Calculated properties

CdHg5S4Te2 (P3m1), uniaxially strained by +1% along [11-20]; PET-MAD-S 1.6+D3(BJ) (machine-learned potential); V/N 28.5 A^3/atom
Zn3GaAlSe6 (R3m); rev-vdW-DF2; V/N 23.1 A^3/atom
MgBeGe2P4 (I-4), +2% biaxial strain in the (110) plane; DFT-PBEsol; V/N 20.1 A^3/atom
NbNiCuAl (P-6m2); r2SCAN+SOC; V/N 13.8 A^3/atom